Relaxed structures from a DFT study of an O vacancy near the interface of Al2O3 on As-terminated In0.5Ga0.5As(001)

They can include metastable forms and reference structures, such as a clean host or a free molecule. Learned potentials proposed many of the starting structures, and made any amorphous part.

A periodic cell (Al58As56Ga24H4In24O80), relaxed in r2SCAN:
246
Lattice="11.849 0 0 0 11.7451 0 -0.5169 -0.4714 31.2563" pbc="T T T"
As 8.004 2.026 0.234
As 4.167 4.709 0.208
As 0.829 0.572 0.286
As 8.13 7.755 0.259
As 10.615 4.788 0.433
H 5.257 5.752 0.4
As 0.655 6.443 0.511
As 9.628 9.703 0.64
As 3.463 9.314 0.727
In 11.776 2.689 1.562
In 5.796 8.685 1.6
In 5.691 2.949 1.682
Ga 2.621 11.424 1.668
Ga 8.535 -0.019 1.769
Ga 2.636 5.662 1.91
Ga 9 5.916 1.88
In 11.713 8.57 1.877
As 4.094 1.284 3.013
As 10.075 1.354 3.147
As 7.383 4.379 3.117
As 4.175 7.147 3.21
As 7.256 10.153 3.225
As 1.401 4.067 3.286
As 1.376 10.08 3.352
As 10.126 7.282 3.516
Ga 8.676 2.804 4.594
In 5.635 11.637 4.64
Ga 2.829 2.693 4.679
In 5.704 5.668 4.702
Ga 2.801 8.594 4.703
In 11.57 11.581 4.695
In 11.702 5.611 4.755
Ga 8.64 8.729 4.783
As 1.405 1.267 6.132
As 7.296 1.338 6.082
As 4.11 10.129 6.15
As 4.144 4.169 6.171
As 10.007 4.213 6.159
As 1.429 7.142 6.17
As 7.265 7.2 6.16
As 10.014 10.154 6.225
Ga 8.639 -0.107 7.605
In 11.655 2.755 7.592
Ga 2.77 5.668 7.602
Ga 8.652 5.732 7.597
In 11.646 8.623 7.617
In 5.698 8.676 7.644
Ga 2.74 11.563 7.626
In 5.739 2.743 7.652
As 4.112 1.283 9.1
As 10.029 1.319 9.058
As 1.382 4.243 9.066
As 7.299 4.277 9.087
As 4.1 7.156 9.058
As 10.011 7.184 9.082
As 1.379 10.106 9.091
As 7.301 10.166 9.085
In 11.619 -0.15 10.531
Ga 2.747 2.784 10.526
Ga 8.689 2.808 10.502
In 11.593 5.681 10.529
Ga 2.736 8.6 10.525
Ga 8.658 8.693 10.544
In 5.719 -0.15 10.599
In 5.668 5.719 10.565
As 1.343 1.366 11.976
As 7.328 1.402 11.998
As 4.089 4.227 12.045
As 10.036 4.195 12.027
As 1.327 7.154 11.978
As 7.265 7.216 11.99
As 4.135 10.038 11.973
As 10.036 10.156 12.023
Ga 2.746 -0.172 13.284
Ga 8.62 5.698 13.376
Ga 8.715 -0.025 13.451
In 5.762 2.833 13.542
Ga 2.635 5.665 13.454
In 11.624 8.645 13.471
In -0.211 2.78 13.578
In 5.711 8.639 13.57
As 4.091 1.242 14.756
As 9.918 7.15 14.83
As 1.373 10.237 14.793
As 3.954 7.13 14.896
As 7.365 10.278 14.864
As 7.284 4.423 15.032
As 10.07 1.336 15.116
As 1.34 4.252 15.099
In 5.561 -0.213 16.339
Ga 8.727 8.778 16.279
Ga 2.805 8.865 16.253
Ga 2.735 2.535 16.364
Ga 8.659 2.932 16.443
In 11.483 5.806 16.422
In 5.471 5.743 16.521
In -0.163 -0.242 16.572
As 0.7 7.977 17.493
As 6.541 7.987 17.482
H 8.359 0.316 17.724
As 2.033 0.592 17.715
As 7.256 1.361 17.736
As 4.499 3.577 17.676
As 4.621 9.598 17.848
As 10.577 9.461 17.898
As 9.968 4.538 18.197
H 1.006 7.657 18.943
Al 2.995 4.025 19.401
O 9.632 -0.162 19.746
O 6.863 5.933 19.767
Al -0.181 3.882 19.851
Al 8.608 5.719 19.942
Al 6.915 7.872 19.869
Al 1.525 1.153 19.981
O -0.037 2.094 19.982
O 1.436 4.729 19.962
Al 7.388 1.745 20.151
O 6.964 9.642 20.192
O 4.55 0.329 20.342
O 2.773 2.491 20.419
O 8.772 7.5 20.377
Al 10.359 1.179 20.487
O 9.016 2.38 20.518
O 3.873 5.201 20.488
Al 8.369 10.703 20.485
O 6.047 2.781 20.732
Al 5.668 10.834 20.691
Al 4.436 1.945 20.773
Al 5.504 5.768 20.859
O 7.157 0.179 20.99
O 5.47 7.546 21.075
O 1.111 -0.005 21.229
Al 2.329 5.825 21.273
O 10.876 4.1 21.424
O 2.652 7.578 21.464
O 8.583 4.987 21.581
Al 9.898 8.259 21.584
O -0.211 8.824 21.731
O 9.217 9.902 21.832
Al 9.229 3.377 22.001
Al 4.17 8.33 22.025
O 0.716 6.164 22.062
O 4.762 10.036 22.083
Al 0.67 10.43 22.228
O 10.496 0.934 22.283
O 6.189 5.141 22.405
O 4.333 2.605 22.49
Al 6.099 3.338 22.48
Al 1.131 7.877 22.491
O 7.75 2.593 22.749
O 1.002 3.258 22.817
Al -0.055 4.772 22.765
O 2.982 5.13 22.929
Al 7.912 5.951 22.911
O 9.503 7.115 22.913
Al 2.779 3.376 22.974
O 1.956 9.527 23.022
Al -0.314 2.062 23.187
Al 9.748 10.911 23.186
O 10.207 3.216 23.644
O 4.196 7.576 23.69
O 11.434 10.771 23.686
Al 4.745 10.917 23.671
O 5.866 0.638 23.939
O 8.42 0.001 23.964
O 7.307 7.302 24.019
Al 7.424 1.458 24.057
O 3.517 0.435 24.259
O 5.966 3.149 24.333
O 1.013 7.696 24.276
O 8.219 4.918 24.409
Al 3.594 5.946 24.402
O 6.113 9.739 24.381
O 11.411 5.272 24.45
Al 9.03 7.749 24.507
O 9.156 9.484 24.482
O 0.508 1.405 24.603
Al 4.553 1.906 24.585
O 3.042 2.992 24.65
Al 5.709 7.569 24.687
Al 2.159 9.059 24.811
Al 7.707 10.371 24.866
Al 9.889 4.449 24.99
O 5.271 5.792 25.016
O 3.795 9.904 24.96
Al 6.562 4.624 25.101
Al 0.045 -0.18 25.188
Al 0.695 6.318 25.353
Al 1.687 2.371 25.592
O 2.405 5.93 25.689
O 1.412 10.6 25.746
Al 3.108 -0.301 25.849
O 7.887 1.705 25.812
O 9.66 6.948 25.888
Al 5.371 9.833 26.103
O 10.571 0.281 26.337
O 4.871 1.98 26.395
O 5.467 8.098 26.376
O 0.837 3.478 26.532
O 9.813 3.528 26.491
O 2.255 8.445 26.5
O 7.168 10.294 26.528
O 2.464 1.158 26.619
Al 9.505 1.754 26.622
O 6.739 4.11 26.749
Al 6.508 2.335 26.794
O 0.267 6.777 26.995
O 4.488 11.06 26.989
O 11.13 9.282 27.221
Al 10.459 7.615 27.311
Al 2.145 6.871 27.539
Al 1.105 9.444 27.515
Al 10.71 10.923 27.822
Al 3.449 2.12 27.853
O 3.863 6.355 28.145
Al 5.183 7.525 28.057
Al 1.123 3.581 28.228
O 8.556 8.392 28.195
Al 7.786 9.959 28.167
O 0.546 11.063 28.321
O 6.921 1.922 28.415
O 9.417 1.932 28.391
Al 9.725 3.714 28.389
Al 6.769 4.848 28.351
O 6.616 6.583 28.475
O 9.111 11.128 28.516
O 1.651 5.345 28.682
O 11.354 4.107 28.845
O 8.47 4.908 28.764
O 1.736 8.328 28.811
O 4.673 9.032 28.84
Al 4.783 11.144 28.762
O 1.752 2.014 28.894
Al 3.645 4.656 28.851
O 10.327 6.753 28.881
O 6.618 11.02 29.018
O 4.495 1.236 29.067
Al 8.446 6.844 29.128
Al 8.042 0.746 29.195
O 5.5 4.02 29.217
Al -0.065 5.787 29.344
O 2.989 10.934 29.265
Al 1.546 0.328 29.472
Al 5.749 2.294 29.746
Al 3.061 9.172 29.676
H 9.509 9.473 30.461

A periodic cell (Al58As56Ga24H4In24O80), relaxed in r2SCAN:
246
Lattice="11.849 0 0 0 11.7451 0 -0.5169 -0.4714 31.2563" pbc="T T T"
As 4.266 4.712 0.139
As 8.131 2.039 0.207
H 5.358 5.755 0.321
As 0.741 6.464 0.28
As 8.095 7.731 0.309
As 0.783 0.393 0.356
As 10.785 4.737 0.62
As 9.683 9.634 0.652
As 3.431 9.196 0.798
In 0.083 2.538 1.659
In 5.693 2.961 1.661
In 5.779 8.666 1.679
Ga 2.624 11.318 1.724
Ga 8.63 11.695 1.721
Ga 2.682 5.694 1.781
In 11.802 8.473 1.828
Ga 8.967 5.918 1.866
As 4.127 1.238 2.975
As 7.429 4.325 3.102
As 10.115 1.309 3.168
As 1.505 4.089 3.238
As 4.205 7.077 3.227
As 7.308 10.159 3.197
As 1.38 9.989 3.393
As 10.184 7.227 3.479
Ga 8.717 2.762 4.603
In 5.67 11.612 4.626
Ga 2.885 2.673 4.651
In 5.752 5.613 4.707
In 11.751 5.561 4.739
Ga 2.835 8.531 4.721
Ga 8.687 8.694 4.741
In 11.601 11.53 4.717
As 1.448 1.249 6.097
As 7.321 1.31 6.072
As 10.047 4.181 6.141
As 7.308 7.178 6.126
As 4.145 10.097 6.126
As 4.186 4.123 6.167
As 1.455 7.092 6.172
As 10.035 10.105 6.217
In 11.693 2.72 7.577
Ga 2.802 5.628 7.597
Ga 8.687 5.711 7.577
In 5.735 8.648 7.622
In 11.676 8.585 7.615
Ga 2.778 11.541 7.602
Ga 8.662 11.602 7.591
In 5.774 2.706 7.66
As 10.053 1.292 9.027
As 1.408 4.211 9.049
As 4.13 7.132 9.028
As 4.135 1.253 9.088
As 7.33 4.262 9.063
As 10.034 7.156 9.068
As 1.408 10.09 9.06
As 7.321 10.142 9.065
Ga 2.77 2.759 10.514
Ga 8.717 2.787 10.48
In 5.692 5.699 10.546
In 11.618 5.653 10.514
Ga 2.765 8.582 10.498
Ga 8.679 8.674 10.527
In 11.645 11.576 10.507
In 5.745 11.572 10.59
As 1.353 7.137 11.942
As 4.152 10.023 11.948
As 1.355 1.353 11.953
As 7.35 1.39 11.972
As 4.11 4.209 12.015
As 10.055 4.175 12.004
As 7.281 7.203 11.96
As 10.051 10.149 11.988
Ga 2.762 -0.181 13.258
Ga 8.632 5.685 13.348
Ga 8.736 -0.032 13.433
Ga 2.654 5.646 13.431
In -0.206 8.634 13.423
In 5.783 2.825 13.523
In 5.729 8.627 13.547
In -0.198 2.765 13.568
As 4.101 1.24 14.723
As 1.38 10.225 14.745
As 9.926 7.162 14.773
As 7.379 10.268 14.831
As 3.966 7.127 14.857
As 7.293 4.422 14.999
As 10.071 1.333 15.101
As 1.353 4.244 15.072
Ga 2.819 8.868 16.212
In 5.566 -0.224 16.297
Ga 8.735 8.77 16.255
Ga 2.753 2.522 16.358
Ga 8.673 2.956 16.439
In 11.486 5.822 16.36
In -0.142 -0.249 16.532
In 5.48 5.755 16.492
As 0.708 7.983 17.449
As 6.555 7.99 17.469
As 2.067 0.538 17.673
As 7.209 1.385 17.685
As 4.495 3.621 17.652
H 8.32 0.343 17.757
As 4.62 9.598 17.805
As 10.583 9.464 17.86
As 9.946 4.585 18.109
H 1.013 7.648 18.897
Al 3.018 4.054 19.416
O -0.053 2.181 19.744
Al -0.15 3.976 19.745
O 9.683 -0.161 19.82
O 6.848 5.919 19.752
Al 1.462 1.186 19.898
O 1.461 4.804 19.929
Al 8.592 5.676 19.941
Al 6.922 7.881 19.865
Al 7.278 1.8 20.091
O 6.964 9.658 20.21
Al 10.313 1.339 20.317
O 2.746 2.475 20.32
O 8.897 2.493 20.297
O 8.774 7.458 20.353
O 4.484 0.281 20.451
O 3.855 5.216 20.538
Al 8.377 10.736 20.517
O 5.914 2.759 20.77
Al 5.494 5.777 20.85
Al 5.679 10.848 20.772
O 7.15 0.224 20.931
Al 4.322 1.893 20.902
O 5.474 7.55 21.062
O 0.98 0.077 21.186
O 10.888 4.256 21.258
Al 2.292 5.851 21.309
O 2.653 7.602 21.543
O 8.591 4.996 21.596
Al 9.883 8.194 21.554
O -0.26 8.835 21.728
O 9.154 9.79 21.83
Al 9.313 3.313 21.882
O 10.431 1.547 22.066
O 0.679 6.217 22.114
Al 4.211 8.302 22.071
O 4.807 9.989 22.158
Al 0.57 10.485 22.169
O 6.168 5.173 22.404
O 4.158 2.683 22.549
Al 6.078 3.371 22.471
Al 1.103 7.93 22.522
O 7.77 2.678 22.69
O 0.967 3.4 22.812
Al -0.22 4.851 22.775
Al 7.886 5.959 22.909
O 2.953 5.191 22.991
O 9.448 7.193 22.986
O 1.839 9.604 23.022
Al 2.683 3.474 23.114
Al -0.315 2.229 23.173
Al 9.585 10.562 23.321
O 5.724 0.82 23.433
O 10.297 3.547 23.493
O 11.28 10.929 23.589
O 8.442 0.01 23.662
O 4.24 7.522 23.733
Al 4.764 10.986 23.679
Al 7.366 1.359 23.763
O 7.217 7.374 23.983
O 5.914 3.181 24.286
O 0.961 7.772 24.329
O 3.554 0.443 24.379
O 8.163 5.006 24.444
Al 3.572 5.946 24.444
Al 4.543 1.943 24.501
O 0.477 1.476 24.572
O 11.385 5.378 24.567
Al 8.87 7.866 24.558
O 6.161 10.256 24.566
O 9.012 9.617 24.717
O 2.935 3.014 24.787
Al 5.683 7.4 24.766
Al 2.086 9.144 24.828
Al 9.83 4.478 24.957
O 3.772 9.851 24.955
Al 0.004 -0.129 25.131
Al 6.574 4.543 25.147
O 5.239 5.695 25.129
Al 7.711 10.925 25.185
Al 0.635 6.436 25.439
O 7.486 1.052 25.557
O 1.377 10.666 25.631
Al 1.66 2.238 25.716
O 2.364 5.949 25.721
Al 3.11 -0.384 25.9
O 9.531 7.122 25.957
O 9.716 3.326 26.195
Al 5.447 9.847 26.152
O 4.949 1.939 26.353
O 5.528 8.087 26.37
O 10.837 0.395 26.546
O 2.14 8.453 26.54
O 2.507 1.081 26.734
Al 6.666 2.08 26.691
O 6.905 3.889 26.72
O 7.186 10.269 26.752
O 0.508 2.87 26.88
Al 10.665 2.224 27.059
O 4.439 10.945 27.078
O 0.353 6.618 27.197
O 11.054 9.245 27.351
Al 2.275 6.764 27.494
Al 9.965 7.844 27.468
Al 3.693 2.047 27.727
Al 1.02 9.224 27.707
Al 10.793 10.937 27.903
O 3.968 6.193 28.032
Al 5.268 7.389 28.021
O 7.188 1.722 28.325
Al 6.888 4.634 28.322
O 6.704 6.398 28.377
O 8.467 8.408 28.379
Al 7.727 10.028 28.401
Al 1.154 3.398 28.493
O 0.634 10.875 28.453
O 1.817 5.118 28.618
O 9.176 11.164 28.616
O 9.875 2.084 28.714
Al 3.683 4.522 28.773
O 10.195 6.719 28.834
Al 4.768 11.033 28.844
O -0.459 4.177 28.874
Al -0.008 5.912 28.888
O 1.784 8.105 28.896
O 4.633 8.768 28.873
O 4.603 1.143 29.012
O 5.58 3.789 29.118
O 8.45 4.763 29.095
Al 8.53 0.985 29.238
O 1.671 1.886 29.189
Al 8.365 6.723 29.252
O 6.445 10.756 29.29
O 3.056 10.797 29.441
Al 9.825 3.735 29.546
Al 1.61 0.18 29.606
Al 5.957 2.081 29.635
Al 3.111 8.994 29.748
H 9.532 9.384 30.463

A periodic cell (Al58As56Ga24H4In24O80), relaxed in r2SCAN:
246
Lattice="11.849 0 0 0 11.7451 0 -0.5169 -0.4714 31.2563" pbc="T T T"
As 4.061 4.426 0.142
H 5.039 5.59 0.072
As 8.064 1.911 0.225
As 8.143 7.754 0.235
As 0.82 0.623 0.283
As 10.638 4.812 0.453
As 0.739 6.412 0.569
As 9.681 9.664 0.619
As 3.443 9.355 0.812
In 11.76 2.705 1.607
In 5.815 8.676 1.57
Ga 2.617 11.489 1.704
Ga 8.591 11.685 1.735
In 5.606 3.091 1.782
Ga 2.773 5.508 1.924
Ga 9.017 5.929 1.888
In 11.763 8.559 1.88
As 4.127 1.283 3.062
As 7.449 4.359 3.141
As 10.093 1.319 3.167
As 4.209 7.123 3.183
As 7.281 10.143 3.202
As 1.407 4.053 3.326
As 1.386 10.098 3.366
As 10.151 7.292 3.515
Ga 8.715 2.776 4.618
In 5.666 11.609 4.646
Ga 2.838 2.668 4.708
In 5.748 5.67 4.697
Ga 2.834 8.585 4.678
In 11.586 11.577 4.731
In 11.714 5.613 4.768
Ga 8.655 8.732 4.776
As 7.316 1.32 6.093
As 1.427 1.249 6.166
As 4.173 4.169 6.164
As 10.035 4.201 6.175
As 1.458 7.144 6.162
As 7.3 7.194 6.166
As 4.138 10.105 6.153
As 10.027 10.14 6.239
In 5.759 2.737 7.649
In 11.683 2.75 7.609
Ga 2.798 5.663 7.594
Ga 8.678 5.721 7.604
In 11.673 8.613 7.617
In 5.726 8.659 7.649
Ga 2.774 11.542 7.635
Ga 8.659 11.627 7.617
As 4.141 1.272 9.105
As 10.053 1.309 9.064
As 1.416 4.238 9.07
As 7.323 4.264 9.089
As 4.126 7.141 9.06
As 10.041 7.171 9.086
As 1.407 10.09 9.097
As 7.324 10.15 9.094
In 11.649 -0.158 10.528
Ga 2.777 2.774 10.528
Ga 8.714 2.796 10.504
In 11.623 5.67 10.532
Ga 2.763 8.584 10.525
Ga 8.687 8.678 10.547
In 5.691 5.702 10.564
In 5.746 11.583 10.603
As 1.373 1.354 11.978
As 7.357 1.388 12
As 10.065 4.182 12.027
As 1.359 7.139 11.982
As 7.289 7.197 11.988
As 4.16 10.022 11.973
As 10.067 10.148 12.018
As 4.115 4.216 12.052
Ga 2.775 -0.188 13.283
Ga 8.748 -0.037 13.447
Ga 8.643 5.68 13.372
In 5.791 2.82 13.54
Ga 2.662 5.653 13.464
In -0.191 8.64 13.46
In -0.18 2.769 13.577
In 5.732 8.617 13.565
As 4.123 1.222 14.752
As 9.944 7.151 14.805
As 1.407 10.219 14.799
As 7.394 10.255 14.845
As 3.979 7.118 14.914
As 7.316 4.397 15.03
As 10.103 1.32 15.111
As 1.369 4.238 15.106
In 5.603 -0.237 16.32
Ga 8.754 8.764 16.263
Ga 2.832 8.855 16.28
Ga 2.763 2.504 16.362
Ga 8.707 2.918 16.447
In 11.504 5.814 16.394
In 5.504 5.713 16.516
In -0.124 -0.25 16.568
As 0.706 7.981 17.506
As 6.58 7.962 17.468
As 2.085 0.552 17.717
As 7.294 1.32 17.715
As 4.532 3.543 17.674
H 8.407 0.278 17.764
As 10.577 9.464 17.892
As 4.679 9.588 17.865
As 9.972 4.545 18.134
H 0.993 7.643 18.957
Al 3.008 4.034 19.373
O 6.887 5.863 19.724
O -0.027 2.171 19.831
Al -0.162 3.955 19.788
Al 6.982 7.825 19.84
Al 1.49 1.194 19.937
O 1.459 4.782 19.899
Al 8.617 5.593 19.95
O 9.768 -0.226 19.995
Al 7.371 1.736 20.116
O 7.021 9.604 20.184
O 4.546 0.309 20.359
Al 10.388 1.289 20.446
O 8.974 2.425 20.374
O 2.762 2.511 20.42
O 3.873 5.237 20.428
O 8.801 7.387 20.37
Al 8.403 10.675 20.565
Al 5.683 10.801 20.62
O 6.035 2.756 20.729
Al 4.421 1.929 20.772
Al 5.521 5.727 20.798
O 7.163 0.159 20.958
O 5.535 7.505 21.029
O 0.957 0.063 21.178
Al 2.33 5.868 21.218
O 10.895 4.216 21.336
O 2.7 7.634 21.449
O 8.557 4.875 21.592
Al 9.9 8.128 21.573
O -0.258 8.815 21.767
O 9.123 9.715 21.914
Al 9.331 3.25 21.985
O 0.725 6.244 22.01
Al 4.268 8.296 21.976
O 4.801 10.009 22.06
O 10.449 1.557 22.203
Al 0.546 10.482 22.162
O 6.153 5.112 22.37
O 4.328 2.583 22.491
Al 6.131 3.306 22.472
Al 1.191 7.935 22.463
O 7.785 2.532 22.742
Al -0.144 4.905 22.745
O 1.016 3.433 22.832
Al 2.789 3.419 22.943
O 3.035 5.164 22.853
Al 7.836 5.846 22.88
O 9.525 7.015 22.94
O 1.81 9.631 23.036
Al -0.306 2.338 23.262
Al 9.624 10.493 23.377
O 4.273 7.568 23.643
Al 4.745 10.904 23.639
O 11.286 10.927 23.592
O 10.261 3.555 23.676
O 5.891 0.602 23.927
O 7.271 7.29 23.943
O 8.415 -0.147 23.966
Al 7.478 1.366 24.006
O 3.53 0.441 24.223
O 1.341 7.603 24.24
O 5.941 3.165 24.306
Al 3.654 5.968 24.293
O 8.142 4.96 24.45
O 6.085 9.69 24.413
Al 4.571 1.911 24.534
O -0.365 5.448 24.456
Al 8.947 7.588 24.513
O 0.48 1.529 24.608
O 3.046 3.003 24.624
Al 5.723 7.592 24.704
O 9.09 9.33 24.655
Al 2.122 9.142 24.809
O 3.757 9.905 24.918
Al 7.638 10.327 24.953
Al -0.022 -0.062 25.106
Al 9.881 4.783 25.07
O 5.272 5.795 25.054
Al 6.536 4.58 25.169
Al 0.841 6.318 25.345
Al 1.702 2.427 25.603
O 7.933 1.744 25.727
O 2.503 5.68 25.652
O 1.333 10.702 25.671
Al 3.076 -0.263 25.807
O 9.613 6.736 25.88
Al 5.316 9.84 26.131
O 10.504 0.357 26.266
O 4.905 1.917 26.356
O 5.467 8.116 26.397
Al 9.524 1.892 26.53
O 9.816 3.675 26.473
O 2.139 8.6 26.549
O 2.459 1.193 26.599
O 0.853 3.534 26.571
O 7.094 10.363 26.578
Al 6.544 2.234 26.809
O 6.706 4.027 26.812
O 0.256 6.917 26.875
O 4.365 11.017 26.987
O 11.041 9.35 27.171
Al 3.085 4.879 27.318
Al 10.408 7.63 27.28
Al 1.001 9.644 27.507
Al 1.911 7.195 27.742
Al 10.605 10.991 27.749
Al 3.534 2.125 27.787
O 3.616 6.507 27.84
Al 5.034 7.517 28.048
O 8.515 8.363 28.097
Al 7.683 9.952 28.231
O 7.004 1.536 28.317
O 9.512 2.038 28.32
Al 1.014 3.567 28.299
Al 9.691 3.842 28.326
O 0.427 11.227 28.266
Al 6.663 4.775 28.45
O 1.514 5.403 28.502
O 6.426 6.523 28.512
O 9.046 11.147 28.526
O 8.414 4.982 28.719
O 10.32 6.745 28.833
O 4.345 8.929 28.83
Al 4.65 11.018 28.765
O 1.838 2.103 28.874
O 11.296 4.095 28.92
O 1.463 8.505 28.891
O 4.485 1.15 28.999
Al 8.365 6.844 29.09
O 6.341 10.6 29.096
Al 8.381 0.932 29.249
O 2.84 10.952 29.258
O 5.766 3.672 29.358
Al 1.497 0.425 29.464
Al -0.15 5.77 29.455
Al 5.874 1.991 29.71
Al 2.865 9.226 29.777
H 9.548 9.454 30.437

A periodic cell (Al58As56Ga24H4In24O80), relaxed in HSE06:
246
Lattice="11.849 0 0 0 11.7451 0 -0.5169 -0.4714 31.2563" pbc="T T T"
As 8.024 2.036 0.208
As 4.189 4.718 0.213
As 0.82 0.561 0.286
As 8.134 7.761 0.271
H 5.275 5.767 0.398
As 10.631 4.794 0.45
As 0.656 6.446 0.55
As 9.632 9.696 0.637
As 3.459 9.294 0.739
In 11.791 2.687 1.562
In 5.8 8.7 1.604
In 5.699 2.951 1.671
Ga 2.635 11.429 1.656
Ga 8.549 -0.01 1.753
Ga 2.656 5.669 1.917
Ga 9.004 5.913 1.889
In 11.713 8.583 1.889
As 4.113 1.285 3.004
As 10.09 1.355 3.139
As 7.388 4.371 3.111
As 4.197 7.153 3.209
As 7.27 10.162 3.211
As 1.412 4.068 3.281
As 1.388 10.088 3.345
As 10.135 7.285 3.516
Ga 8.69 2.802 4.592
In 5.65 11.639 4.633
Ga 2.842 2.692 4.675
In 11.716 5.614 4.749
In 5.719 5.668 4.699
Ga 2.812 8.598 4.701
In 11.583 11.583 4.69
Ga 8.648 8.734 4.782
As 1.414 1.268 6.127
As 7.305 1.337 6.077
As 4.129 10.133 6.143
As 4.162 4.17 6.163
As 10.026 4.215 6.151
As 1.436 7.145 6.164
As 7.274 7.201 6.156
As 10.032 10.157 6.218
Ga 8.654 -0.106 7.603
In 5.753 2.745 7.646
In 11.671 2.759 7.587
Ga 2.783 5.67 7.597
Ga 8.668 5.734 7.595
In 11.659 8.627 7.613
In 5.712 8.677 7.639
Ga 2.756 11.566 7.624
As 4.132 1.287 9.096
As 10.051 1.322 9.051
As 1.393 4.244 9.061
As 7.31 4.277 9.081
As 4.119 7.158 9.051
As 10.031 7.185 9.078
As 1.39 10.108 9.086
As 7.313 10.163 9.079
In 11.637 -0.145 10.526
Ga 2.764 2.788 10.527
Ga 8.705 2.807 10.499
In 11.61 5.683 10.526
Ga 2.752 8.601 10.521
Ga 8.674 8.691 10.543
In 5.737 -0.149 10.592
In 5.681 5.718 10.558
As 1.356 1.369 11.975
As 7.342 1.398 11.992
As 4.111 4.231 12.045
As 10.057 4.196 12.021
As 1.345 7.151 11.974
As 7.274 7.211 11.984
As 4.156 10.04 11.965
As 10.057 10.16 12.014
Ga 2.769 -0.168 13.281
Ga 8.733 -0.026 13.45
Ga 8.629 5.69 13.373
In 5.782 2.832 13.536
Ga 2.652 5.666 13.463
In -0.206 8.647 13.455
In -0.194 2.786 13.577
In 5.721 8.634 13.56
As 4.118 1.245 14.756
As 9.935 7.16 14.805
As 1.394 10.229 14.781
As 7.372 10.265 14.848
As 3.974 7.139 14.905
As 7.299 4.409 15.033
As 10.09 1.339 15.109
As 1.349 4.255 15.105
In 5.588 -0.218 16.325
Ga 8.738 8.773 16.263
Ga 2.82 8.875 16.272
Ga 2.753 2.528 16.37
In 11.487 5.827 16.402
In -0.131 -0.236 16.542
Ga 8.694 2.935 16.463
In 5.487 5.736 16.513
As 0.686 8.004 17.48
As 6.559 7.974 17.483
As 2.082 0.544 17.688
As 7.28 1.329 17.724
As 4.52 3.58 17.682
H 8.395 0.288 17.755
As 10.574 9.487 17.865
As 4.668 9.598 17.851
As 9.973 4.552 18.152
H 0.981 7.675 18.929
Al 3.008 4.04 19.412
O -0.032 2.164 19.812
Al -0.155 3.947 19.817
O 6.863 5.879 19.769
Al 1.485 1.183 19.914
O 1.462 4.782 19.939
Al 6.946 7.826 19.87
O 9.74 -0.23 19.989
Al 8.598 5.603 19.962
Al 7.374 1.722 20.134
O 6.998 9.605 20.209
O 4.546 0.304 20.385
Al 10.393 1.273 20.443
O 8.976 2.412 20.38
O 2.768 2.483 20.383
O 8.782 7.393 20.387
O 3.868 5.204 20.513
Al 8.39 10.67 20.585
Al 5.678 10.805 20.668
Al 4.411 1.924 20.796
O 6.035 2.731 20.753
Al 5.511 5.73 20.863
O 7.159 0.152 20.983
O 0.927 0.056 21.147
O 5.5 7.507 21.071
Al 2.319 5.857 21.286
O 10.912 4.19 21.366
O 2.664 7.621 21.465
O 8.577 4.86 21.589
Al 9.881 8.135 21.586
O -0.28 8.826 21.737
O 9.109 9.718 21.934
Al 9.347 3.227 21.992
Al 4.215 8.305 22.008
O 0.712 6.234 22.061
O 4.786 10.011 22.087
Al 0.545 10.48 22.148
O 10.461 1.551 22.195
O 6.193 5.088 22.403
O 4.317 2.612 22.502
Al 6.147 3.281 22.486
Al 1.138 7.946 22.467
O 7.801 2.502 22.764
O 1.041 3.43 22.847
Al -0.146 4.884 22.79
O 3.013 5.202 22.948
Al 7.887 5.841 22.882
O 9.516 7.013 22.946
Al 2.807 3.46 23.01
O 1.842 9.634 22.981
Al -0.279 2.32 23.247
Al 9.621 10.469 23.407
O 11.281 10.918 23.586
O 10.288 3.526 23.683
O 4.216 7.593 23.674
Al 4.727 10.905 23.664
O 8.399 -0.187 24.007
O 5.884 0.586 23.95
Al 7.473 1.336 24.031
O 7.28 7.263 23.968
O 3.529 0.449 24.243
O 5.97 3.131 24.326
O 1.043 7.771 24.255
O 8.185 4.949 24.447
Al 3.603 6.006 24.415
O 6.061 9.651 24.422
O -0.381 5.427 24.497
Al 8.96 7.551 24.544
O 0.502 1.511 24.587
Al 4.561 1.91 24.57
O 3.065 3.024 24.67
Al 5.708 7.581 24.672
O 9.084 9.297 24.67
Al 2.076 9.167 24.795
O 3.747 9.916 24.941
O 5.268 5.798 25.014
Al 7.616 10.266 24.964
Al 0.005 -0.074 25.096
Al 6.538 4.615 25.093
Al 9.903 4.691 25.103
Al 0.756 6.426 25.357
Al 1.704 2.422 25.603
O 1.359 10.701 25.61
O 2.439 6.02 25.729
Al 3.068 -0.27 25.823
O 7.916 1.677 25.773
O 9.622 6.73 25.925
Al 5.256 9.781 26.134
O 10.566 0.315 26.304
O 4.877 1.958 26.38
O 5.403 8.052 26.379
O 9.806 3.585 26.509
O 2.176 8.54 26.506
O 2.455 1.184 26.609
Al 9.514 1.809 26.598
O 0.848 3.501 26.558
O 7.066 10.227 26.592
Al 6.518 2.316 26.742
O 6.729 4.092 26.739
O 0.261 6.839 26.988
O 4.42 11.049 26.991
O 11.07 9.26 27.223
Al 10.425 7.569 27.327
Al 2.131 6.878 27.566
Al 1.027 9.385 27.588
Al 10.69 10.931 27.768
Al 3.445 2.109 27.853
Al 5.166 7.494 28.066
O 3.84 6.342 28.182
O 8.556 8.348 28.175
Al 7.762 9.921 28.201
Al 1.117 3.577 28.25
Al 6.761 4.825 28.339
O 0.523 11.03 28.308
O 6.918 1.89 28.367
O 9.415 1.93 28.368
Al 9.72 3.713 28.397
O 6.601 6.559 28.479
O 9.089 11.111 28.471
O 1.61 5.351 28.694
O 8.452 4.891 28.782
O 1.735 8.298 28.842
O 4.663 9.016 28.826
Al 4.767 11.139 28.756
O 1.751 1.996 28.894
O 11.347 4.074 28.884
Al 3.649 4.635 28.869
O 10.32 6.713 28.892
O 6.603 10.998 29.044
O 4.493 1.222 29.059
Al 8.432 6.812 29.146
Al 8.042 0.736 29.162
O 5.503 3.994 29.211
O 2.982 10.922 29.287
Al -0.082 5.75 29.403
Al 1.534 0.31 29.467
Al 5.765 2.268 29.711
Al 3.066 9.162 29.686
H 9.519 9.46 30.458
